Computed values

Compound & System & Method & Remark & Result \\
\hline
gaseous BF3 & from the crystal with space group P-1, 8 formula units per primitive cell & rev-vdW-DF2 & - & net dipole moment 0.00 D; lowest normal-mode frequency (harmonic) 453 cm-1; mean r(B–F) 1.327 Å \\
initially bare bixbyite In2O3(111), after replacing 1.7 O per nm² by S & reaction O(surface) + H2S(g) → S(surface) + H2O(g), 1.78 nm² cell & rev-vdW-DF2//r2SCAN+rVV10 & not checked against measurements & average reaction energy from zero to this coverage -1.23 eV; mean energy of reaction for raising the coverage from 0.6 per nm² to this value -1.22 eV \\
the reaction RhCl(CO)2* → Rh(CO)2* + Cl* on Rh(111) precovered with 7.9 CO per nm² & 1.01 nm² cell & optB88-vdW//rev-vdW-DF2 & the same calculation in rev-vdW-DF2 missed its lab check on clean surfaces' barriers; the barrier may be too high, as the path starts above the reactants' lowest state; the layer rearranges into a higher form than its reference, and a lower one may exist & TS energy shift, covered minus clean surface, gas-referenced 1.31 eV \\
amorphous HfO2 film surface with an areal OH density of 6.7/nm² & tricarbonyl(trimethylenemethane)ruthenium adsorbed on a full inhibitor layer of trimethoxy(propyl)silane (bound by Si(nPr)(OMe)3 + H* → SiC5H13O2* + CH4O; 2.5 per nm²), 1.19 nm² cell & rev-vdW-DF2//r2SCAN+rVV10 & not checked against measurements; one patch of a glass that a learned potential made & energy of molecular adsorption, with negative values meaning bound -0.43 eV \\
single interstitial Cu atom in a-MgSiO3 & charge -1, Fermi level at mid-gap, mean over cells' lowest sites & HSE06 on r2SCAN geometries & not checked against measurements; a learned potential made the glass & solution energy relative to a free copper atom 0.44 eV \\
Si3H8* → SiH3SiH2* + SiH3* on the Ni/Si-terminated NiSi(010) surface (b < a < c) & - & harmonic transition-state theory on rev-vdW-DF2 & this method missed its lab check on barriers & log10 of the fraction of gas-phase collisions with the surface that lead to reaction at 300 °C 0.0 \\
atomic O on the Co/Si-terminated CoSi(100) surface & 1.3 O atoms/nm², most stable site & rev-vdW-DF2 & - & frozen-host frequency of the lowest-lying of the three vibrational modes of the oxygen atom 318 cm-1; ν_mid(O) (middle of 3 modes, fixed host) 387 cm-1; largest of the three oxygen vibration frequencies in the rigid-lattice approximation 538 cm-1 \\
clean Ru(0001) & C atom (in CH3; bonded to 3 H, and to 3 Ru of the surface) of the adsorbed product of the step SiMe3* → SiMe2* + Me* (earlier: SiMe3(NMe2) dissociates at its bond to NMe2), coverage 0.99 per nm² & PBEsol ΔSCF on r2SCAN+rVV10 geometries & its lab check passed, but had no case like this; the product may have lower forms & BE(C 1s) relative to the Fermi edge with single-line experimental calibration 284.30 eV \\
c-boron nitride & H at the N position, charge +2, no free-carrier scattering & HSE06 (partly with r2SCAN force constants) + T-matrix and Boltzmann transport & the same calculation in r2SCAN missed its lab check on dopants that give free carriers; the defect's scattering is probably a little low; from a small supercell, whose images affect the defect strongly; rough, as a distortion around the defect is nearly unstable & defect density required to reduce the lattice thermal conductivity by 10% at 300 K 4e+18 per cm³; defect density required to reduce the lattice thermal conductivity by 50% at 300 K 6.1e+19 per cm³ \\
polar orthorhombic (Pca21) Hf0.5Zr0.5O2 with Ca on 3.12% of the cation sites and compensating vacancies on 1.56% of the O sites & (001) film at -1% biaxial strain, one quasi-random Zr16Hf15CaO63 cell, uniform polarization reversal through the tetragonal structure & HSE06 on r2SCAN+rVV10 geometries & - & theoretical energy band gap (at the transition state) 5.53 eV \\
amorphous Ga-Zn oxide (Ga:Zn = 1:2) & O atom (bonded to 4 Zn; 3.42 Å from the defect) at interstitial H (charge +1; as a hydroxyl; nearest metals Zn at 2.5 Å, Zn at 2.5 Å, Zn at 2.7 Å, Zn at 2.9 Å and Zn at 3.2 Å) & r²SCAN & not checked against measurements; a learned potential made the glass; includes a lasting rearrangement of the glass; without the cell's charged background, about 0.2 eV higher per unit of positive charge; with the core hole its sign may differ & initial-state O 1s binding energy relative to the average for oxygen in the defect-free film -0.09 eV; change in the atom's initial-state O 1s binding energy on introducing the defect 0.11 eV \\
Zr(NEtMe)4 adsorbed on α-cristobalite SiO2(101) with 2.4 OSiMe3 and 2.4 OH per nm² & coverage 0.61 per nm², intact & rev-vdW-DF2//r2SCAN+rVV10 & not checked against measurements; one of several forms of this termination & electronic adsorption energy ΔE_ads, exothermic negative -0.77 eV \\